Formula & Symmetry & System & Functional & Remark & Result \\
\hline
clean W(110) & - & reaction Mo(CO)6 → Mo(CO)5* + CO* at a full inhibitor layer of benzenethiol (bound by PhSH → C6H5* + S* + ½ H2; 2.0 per nm²), 1.48 nm² surface unit cell & r²SCAN+rVV10 & - & reacting Mo-C distance at the transition state 2.24 Å; reacting C-W distance at the transition state 2.95 Å \\
O(2×1)/Mo(110) with threefold-hollow adsorption at θ_O = 0.5 & - & N atom (in C2H6N; bonded to 2 C, and to 2 Mo of the surface) of reacted Hf(NMe2)4 (split into C6H18HfN3 (on Mo and O) and C2H6N (on Mo)), coverage = 0.89/nm2 & PBEsol ΔSCF on r²SCAN+rVV10 geometries & its lab check passed, but had no case like this; other products may be lower & BE(N 1s) relative to the Fermi edge with single-line experimental calibration 398.47 eV \\
the gas-phase abstraction Ru(EtCp)(dmpd) + CH3 → Ru(CH3C(CH2)CHC(CH2)CH2)(EtCp) + CH4 & - & dmpd: 2,4-dimethylpentadienyl & ωB97X-D3(BJ) & - & C–H interatomic distance for the bond that reacts in the first reactant 1.10 Å; BO_Mayer(C–H) of the reacting bond in reactant 1 0.96; Hirshfeld charge of Ru in the first reactant 0.34 e; partial charge on the reacting carbon atom of the first reactant (Hirshfeld) -0.11 e \\
amorphous InGaZnO4 of low density (5.24 g/cm³) & - & Zn atom (bonded to 4 O; 3.94 Å from the defect) at an O vacancy (charge +2; the missing O was bonded to 2 Ga and 2 Zn; nearest metals Zn at 1.8 Å, Zn at 2.5 Å, Ga at 2.5 Å, Ga at 2.6 Å and Zn at 3.5 Å) & r²SCAN & such values missed their lab check; a learned potential made the glass; includes a lasting rearrangement of the glass; the sign means little, as η is near 1 & C_Q (e²qQ/h) of ⁶⁷Zn 19.7 MHz; asymmetry parameter η of the electric field gradient tensor 0.94 \\
Σ53 (6-41)[11-2] symmetric tilt grain boundary in bcc Ta & - & - & PBEsol & not checked against measurements; may depend on the cell's size & interfacial work of separation 4.16 J/m2 \\
amorphous SiO2 with 4.1 OH/nm² & - & reaction O-H* + O-MoCl4* → (O)2MoCl3* + HCl (later ligand exchange; following O-H* + MoCl5 → O-MoCl4* + HCl; the grafted Mo is bonded to one O and one OH of the surface), surface cell area 1.45 nm² & r²SCAN+rVV10 & this method missed its lab check on barriers; a higher saddle may lie on the way; one patch of a glass that a learned potential made & energy barrier 0.55 eV; reverse barrier height with respect to the products in their adsorbed state 0.00 eV; max(E_j − E_i) over all states i and later states j of the reaction path, including the desorbed state 0.97 eV \\
an isolated pair of neutral C and Lu atoms & - & lowest electronic state found, relative to the separate atoms & scalar-relativistic r²SCAN & not checked against measurements & interaction energy ΔE_int at 0.2 Å 6871.4 eV; interaction energy ΔE_int at 0.25 Å 4164.4 eV; interaction energy ΔE_int at 0.3 Å 2706.3 eV; interaction energy ΔE_int at 0.35 Å 1826.6 eV; interaction energy ΔE_int at 0.4 Å 1261.9 eV; interaction energy ΔE_int at 0.45 Å 892.6 eV \\
a-In2O3 & - & O atom (bonded to 4 In; 3.40 Å from the defect) at an O vacancy (charge 0; the missing O was bonded to 3 In; nearest metals In at 1.5 Å, In at 1.8 Å, In at 3.0 Å, In at 3.6 Å and In at 3.7 Å) & r²SCAN & not checked against measurements; a learned potential made the glass; with the core hole its sign may differ & ΔE_B(O 1s, initial state) with respect to the pristine-film O average -0.07 eV; O 1s BE shift (initial state only, same atom, defective minus pristine) -0.16 eV \\
[Sr(C6H4O2)(H2O)6](aq) & - & distorted dodecahedral, singlet, ligand bound by 2 phenolic O; ligand, in any protonation state: catecholate & B3LYP-D4/C-PCM with no outer waters & - & harmonic frequency of the highest-energy normal mode 3850 1/cm \\
extra bismuth atom in CH2-bridged organosilicate glass (SiCOH) with a CH2 bridge fraction of 0.25 & - & q = +2 e, Fermi level in mid-gap, arithmetic mean over the global-minimum sites of the cells & r²SCAN & not checked against measurements; the glass is a bond-switching model & E_sol (ref. bulk Bi) 5.42 eV; E_sol (ref. free Bi atom) 3.14 eV \\
amorphous gallium zinc oxide with an atomic Ga:Zn ratio of 2:1 & - & Ga atom (bonded to 4 O at 1.82 to 1.86 Å) (the higher in coupling of 2 such), defect-free, melt-quenched sample 1 & r²SCAN with semicore states & such values missed their lab check; a learned potential made the glass & ⁷¹Ga quadrupolar coupling constant C_Q 15.0 MHz \\
diamond (C) & - & substitutional B impurity next to a substitutional B impurity, most stable geometry for each charge state & DD-r²SCAN & the pair may not be bound & lowest principal value of the force dipole tensor at defect charge q = -2, Fermi level at the top of the valence band (positive when it dilates the crystal) 11.2 eV; second-largest principal value of the elastic dipole tensor P_ij at q = -2 with the Fermi level at the valence band edge (positive sign for expansion) 11.2 eV; P_max(q = -2, E_F = E_VBM), largest eigenvalue of the elastic dipole tensor (positive = expansion) 11.5 eV \\
N on O's site in amorphous In-Ga-Zn oxide (In:Ga:Zn = 4:1:1) & - & at an O site originally bonded to Zn at 2.02 Å, In at 2.16 Å, In at 2.16 Å, In at 2.39 Å & r²SCAN & a learned potential made the glass; not checked against measurements, and a related check on crystals missed; one site in one model & reaction energy for filling the oxygen vacancy with ½N2 (charge state 0 → -1, Fermi level at the CBM, negative if favorable) 0.71 eV; reaction energy for filling the oxygen vacancy with ½N2 (charge state +2 → -1, Fermi level at the CBM, negative if favorable) 1.40 eV \\
dissociative electron attachment to gas-phase TeCl(SH) producing TeCl⁻ and SH & - & - & PBE0-D3(BJ)//ωB97X-D3(BJ) & not checked against measurements & 0 K thermochemical threshold energy 0.02 eV \\
amorphous Si28B24N54C8H10 cell representing SiBCN with 8 at.% H & - & one CO molecule & r²SCAN on r²SCAN+rVV10 geometries & not checked against measurements; the glass is a bond-switching model; for the intact gas, which may also react with the glass; may be too low, as a cell with no path isn't counted & median permeation activation energy E_P (4 cells, maximum along the most favorable pathway through the glass, measured from the free gas) 1.23 eV \\
L21 Ni2HfAl & - & - & r²SCAN & not checked against measurements & combined area of the spin-up and spin-down Fermi surfaces 32.3 Å⁻²; average Fermi velocity 4.38 ×10⁵ m/s; DOS at E_F 0.666 states/(eV atom) \\
bare Ge(100), with buckled dimers (p(2×2)) & - & Si atom (in Cl2HSi; bonded to H and 2 Cl, and to Ge of the surface) of reacted SiHCl3 (split into Cl2HSi (on Ge) and Cl (on Ge)), coverage 0.78 per nm² & r²SCAN on r²SCAN+rVV10 geometries & other products may be lower & net Bader charge of the silicon atom in the ground state 2.13 e; Bader charge of Si with the core hole (hole charge included) 1.39 e; Bader electrons gained by the adsorbate upon core-hole creation (overestimates the charge transfer) 0.70 \\
isolated slab with 12 metal-atom layers built from bulk antipolar Pbca HfO2 in the (011) orientation & - & Miller indices referred to a 10.0 × 5.2 × 5.0 Å cell, clean surface & r²SCAN+rVV10 & not checked against measurements & surface energy per unit area (mean of both faces) 2.19 J/m2; ΔE vs. bulk monoclinic (P21/c) 435.5 meV per cation; energy of the parent bulk crystal relative to the bulk monoclinic (P21/c) phase 24.0 meV per cation; magnitude of the vacuum-level offset between the two faces 0.00 eV \\
gaseous CuO & - & name: copper monoxide & ωB97M-V//ωB97X-D3(BJ) & - & O 2p contribution to the orbital from which the electron is removed in vertical ionisation 84 %; Cu 3d contribution to the orbital from which the electron is removed in vertical ionisation 13 %; hole-orbital RMS radius (vertical ionisation) 1.1 Å \\
amorphous SiO2 layer on beta-Ga2O3(010) & - & O atom (bonded to 1 Si at 1.67 Å and 2 Ga at 1.88 to 1.99 Å; 0.4 Å into the amorphous SiO2 from the interface) in a stack & r²SCAN ΔSCF on HSE06 geometries & atoms' shifts narrowly missed their lab check; one small model of the interface; includes this model's interface dipole & O 1s core-level shift relative to the mean binding energy inside the β-Ga2O3 0.93 eV \\
unsupported 6-cation-layer slab model of the brookite TiO2 (010) surface & - & Miller indices referred to a 9.2 × 5.4 × 5.1 Å cell, clean surface & r²SCAN+rVV10 & the same calculation in HSE06 missed its lab check; the k-mesh can miss a band edge & IP (bulk VBM, average of both sides) 7.44 eV \\
pseudomorphic W on monolayer WS2 & - & 1 monolayer & r²SCAN+rVV10 & - & work function Φ 4.80 eV; shortest bond from the contact layer to a substrate S atom 2.33 Å; first-layer Bader charge per atom 0.61 e; top-layer spin magnetic moment per atom (Hirshfeld, absolute value) 0.00 μB; E_d − E_F of the surface layer -0.35 eV \\
reaction Pt(CH2CHCH2)2(g) + SiH4(g) → PtSi(s) + 2 CH3CHCH2(g) + H2(g) & - & - & r²SCAN+rVV10//rev-vdW-DF2 & this method missed its lab check, putting depositions too far uphill & ΔE_el for the reaction -3.58 eV; reaction free energy at 200 °C with each gas at 1 bar -4.24 eV; reaction free energy at 300 °C with each gas at 1 bar -4.40 eV; reaction free energy at 400 °C with each gas at 1 bar -4.56 eV \\
TiCl4 adsorbed on GaAs(100)-(2×2), ending in As-S pairs & - & 0.78 intact molecules per nm² & r²SCAN+rVV10 & - & deformation energy of the surface 0.09 eV; deformation energy of the adsorbate 0.40 eV; interaction energy of the deformed adsorbate and surface -1.17 eV; change in nonlocal dispersion energy on adsorption -0.37 eV; ΔZPVE upon adsorption 0.01 eV; maximum adsorbate vibrational wavenumber (harmonic approximation) 472 1/cm \\
isolated slab with 7 metal-atom layers built from bulk antipolar Pbca Hf0.5Zr0.5O2 in the (210) orientation & - & Miller indices referred to a 10.0 × 5.2 × 5.1 Å cell, alternating Hf and Zr planes, clean surface & r²SCAN on r²SCAN+rVV10 geometries & not checked against measurements & surface energy per unit area (mean of both faces) 1.78 J/m2; ΔE vs. bulk monoclinic (P21/c) 624.0 meV per cation; energy of the parent bulk crystal relative to the bulk monoclinic (P21/c) phase 41.3 meV per cation; magnitude of the vacuum-level offset between the two faces 0.25 eV \\
tetragonal MgF2 & - & W-on-Mg substitution & HSE06 & a further charge may be stable; the carriers may be the host's own; a charge may not be stable & highest stable charge state 4 e \\
fluorinated ZrO2(-111) (monoclinic, rearranged, with F) + 1.5 adsorbed HF per nm² & - & reaction HF(g) → HF(surface, split or whole), surface unit cell of 1.33 nm² & r²SCAN+rVV10 & not checked against measurements & avg. reaction energy, zero to current coverage -1.11 eV; mean energy change of the reaction on going from 0.8 nm⁻² to this coverage -1.04 eV \\
clean Ru(0001) & - & full inhibitor layer of butyltrihydroxysilane (bound by Si(nBu)(OH)3 → SiC4H11O3* + ½ H2), 1.57 nm² periodic slab, molecular surface concentration 5.1 nm⁻² & optB88-vdW//r²SCAN+rVV10 & r2SCAN+rVV10 missed its lab check on layers' densities and losses & layer-averaged reaction energy per molecule -2.10 eV; ΔE_rxn for re-adsorbing the most weakly bound molecule -2.15 eV \\
Nb on W's site beside an adatom of H in free-standing monolayer 2H-WSe2 & - & - & HSE06 & the same atoms are lower as another defect; a charge is only barely stable; such values missed their lab check & ε(0/1-) − E_v 2.03 eV; E_c − ε(0/1-) 0.05 eV; absolute (0/-1) transition level (vacuum level = 0) -3.45 eV \\
amorphous SiO2 on single-layer MoS2 & - & Si atom (bonded to 4 O at 1.54 to 1.67 Å; 1.5 Å from the defect's centre; 2.0 Å into the amorphous SiO2 from the interface) at an O dangling bond (backed by one Si) (charge -1; 0.7 Å into the amorphous SiO2 from the interface) in a stack & r²SCAN ΔSCF on HSE06+D3(BJ) geometries & atoms' shifts narrowly missed their lab check; one small model of the interface; the frozen core made Si's shifts 12% too large in test molecules & ΔE_B(Si 2p) relative to the same atom in the defect-free system -2.30 eV \\
AlN & P63mc & N primary knock-on atom (PKA), wurtzite, coordinated by 4 Al, 192-atom supercell at 0 K, recoil direction about 3° from [000-1] and 3° from the direction to a bonded neighbor, impact parameter 0.1 Å with the Al atom 1.9 Å ahead, single trajectory at a recoil energy of 117 eV & r²SCAN molecular dynamics & - & time of maximum potential energy 58.8 fs; distance between the recoiling atom and its original site at the time of maximum PE 2.11 Å; minimum Al–Al distance reached in the cell 1.74 Å; minimum Al–N pair separation r_min attained in the simulation box 0.78 Å; minimum N–N distance reached in the cell 1.23 Å \\
reaction Mo(N(CH3)2)2* + H* → Mo(N(CH3)2)* + HN(CH3)2* on Si-terminated hexagonal MoSi2(10-11) & - & - & r²SCAN+rVV10//rev-vdW-DF2 & the same calculation in rev-vdW-DF2 missed its lab check; a lower path, on which other bonds change too, may exist & activation barrier with respect to the separately adsorbed reactants 1.76 eV \\